Calculated properties

Calculations on ZrAgZn (P6̄2m, No. 189) (+1.2% shear strain between [0001] and [1-100]) with r2SCAN meta-GGA yield a theoretical band-gap energy of 0.00 eV.
Calculations on Ca₅MgTe₅S (Cm, No. 8) (+1.5% biaxial strain in the (100) plane, other dimensions held) with evGW0@r2SCAN yield a theoretical band-gap energy of 3.24 eV.
With PBEsol+DMFT, we obtain for Ruddlesden–Popper Sr₃V₂O₇ (at 3 GPa) a theoretical band-gap energy of 0.00 eV.
Calculations on Ta2VFe3 (R-3m) with DFT (PBEsol) yield a theoretical band-gap energy of 0.00 eV.